ordered BiSb3Se0.5S0.5Te5 (Pm, monoclinic) | PBE0 (remark: doubtful: it includes the strain energy of another functional's geometry) | excess enthalpy over a mechanical mixture of Cm BiSb$_{3}$SeTe$_{5}$ and Cm BiSb$_{3}$STe$_{5}$: 1.421 meV atom⁻¹